First-principles data

According to r2SCAN, Ba2PdInO6 in Fm-3m has a reflectance (450 nm) of 33 %, a reflectance (550 nm) of 29 %, a reflectance (633 nm) of 27 % and a reflectance (650 nm) of 26 %.
According to r2SCAN, CaBiO3 (calcium bismuth oxide) in R3 has a mean Bader charge (Ca) of 1.60 e, a mean Bader charge (Bi) of 2.24 e and a mean Bader charge (O) of -1.28 e.